First-principles data

## m-zirconium dioxide, Ga dopant on a Zr site adjacent to a vacancy on the O sublattice (GaZr–VO), charge +2, spin 1/2, on the O site with 3 Zr at a mean 2.09 Å, about C1 symmetry, nucleus: Zr with 7 O at 2.04 to 2.28 Å, 4.7 Å from the atom with the most spin
r2SCAN on HSE06 geometries results
remark: the isotropic part lacks core polarization; in a test radical the isotropic part was over 25% off the all-electron value
⁹¹Zr anisotropic hyperfine coupling constant b (A∥ = a + 2b): -1.65 MHz